DFT results

CoCuSb2 [No. 164]
functional: DFT (r2SCAN)
calculated VBM–CBM gap: 0.0 eV

YMn3(BO3)4 [No. 146]
functional: hybrid DFT (HSE06)
calculated VBM–CBM gap: 2.5 eV

thallium(I) phosphate [No. 173]
functional: hybrid DFT (HSE06)
calculated VBM–CBM gap: 3.4 eV

Mn3Cr3V2O16 [P1]
functional: hybrid DFT (HSE06)
calculated VBM–CBM gap: 1.9 eV

Ba3PdAl10O20 [No. 12]
functional: hybrid DFT (HSE06)
calculated VBM–CBM gap: 4.0 eV

SrZn2GaAl [No. 44]
functional: DFT (r2SCAN)
calculated VBM–CBM gap: 0.0 eV

LiVF4 [P21/c]
functional: hybrid DFT (HSE06)
calculated VBM–CBM gap: 3.6 eV

Rb4Y3PuO8 [R-3m]
functional: r2SCAN+U
calculated VBM–CBM gap: 1.2 eV

EuB2O4Cl [P-1]
functional: DFT (r2SCAN)
calculated VBM–CBM gap: 0.2 eV

Ba3InB9O18 [P63/m]
functional: hybrid DFT (HSE06)
calculated VBM–CBM gap: 6.8 eV

ordered BeSn0.5Ge0.5P2 [No. 82]
functional: hybrid DFT (HSE06)
calculated VBM–CBM gap: 1.6 eV

Ta4Pt5Zn [No. 123]
functional: DFT (r2SCAN)
calculated VBM–CBM gap: 0.0 eV

TaV(PO4)3 [No. 161]
functional: hybrid DFT (HSE06)
calculated VBM–CBM gap: 2.7 eV

Sr2SnSe2S2 [No. 11]
functional: hybrid DFT (HSE06)
calculated VBM–CBM gap: 2.4 eV

CeUPu2N4 [No. 10]
functional: hybrid DFT (HSE06)
calculated VBM–CBM gap: 0.0 eV

FrKNaSb [No. 164]
functional: hybrid DFT (HSE06)
calculated VBM–CBM gap: 0.8 eV